DFT results

HSE06 run on amorphous aluminum-hafnium-oxygen (25 at.% Al, 12.5 at.% Hf and 62.5 at.% O), Ag_i, mean across sites (remark: this method missed its lab check; a learned potential made the glass) finished: vertical charge transition level above the VBM, charge +3 to +2 = 1.89 eV, E_C − E_t, vertical transition +3 → +2 = 3.89 eV, vertical charge transition level above the VBM, charge +2 to +1 = 2.47 eV, E_C − E_t, vertical transition +2 → +1 = 3.26 eV, vertical charge transition level above the VBM, charge 0 to +1 = 3.20 eV, E_C − E_t, vertical transition 0 → +1 = 2.54 eV
r2SCAN run on amorphous Ti–Zr–Ni (47 at.% Ti, 27 at.% Zr and 26 at.% Ni) (remark: a learned potential made the glass; not converged) finished: thermopower at 300 K = 2.0 μV/K
r2SCAN+rVV10 run on amorphous Si–Se (13 at.% Si and 87 at.% Se) (remark: a learned potential made the glass) finished: high-frequency dielectric constant ε_∞ = 6.18, static dielectric constant ε_0 = 7.49
r2SCAN with HSE06's shift run on amorphous Ge36As30Te34 (remark: a learned potential made the glass; this method failed a lab check: Tauc gap, between like materials) finished: calculated band gap energy by the Tauc method = 0.454 eV